Calculated properties

formula	space group	case	theory	remark	result
zinc-blende GaAs	F-43m	Cu on Ga's site next to interstitial Li, in its lowest form at each charge	DD-r2SCAN	-	relaxation volume (charge -1, Fermi level at the valence band top) 1.3 Å³; relaxation volume (charge -1, Fermi level at the conduction band bottom) -16.9 Å³; slope of the formation energy with tensile biaxial strain in the (001) plane (charge -1, Fermi level at the valence band top) -7 meV/%; slope of the formation energy with tensile strain under uniaxial stress along [110] (charge -1, Fermi level at the valence band top, minimum over orientations) -4 meV/%; slope of the formation energy with tensile strain under uniaxial stress along [110] (charge -1, Fermi level at the valence band top, maximum over orientations) -3 meV/%
alpha-Al₂O₃	-	Y-on-Al substitution complexed with a Zr-on-Al substitution, lowest formation energy configuration for each q	HSE06	not checked against measurements	relaxation volume (charge +1, Fermi level at the valence band top) 23.4 Å³; relaxation volume (charge +1, Fermi level at the conduction band bottom) 31.6 Å³; slope of the formation energy with tensile biaxial strain in the (001) plane (charge +1, Fermi level at the valence band top) -653 meV/%; slope of the formation energy with tensile strain under uniaxial stress along [100] (charge +1, Fermi level at the valence band top) -229 meV/%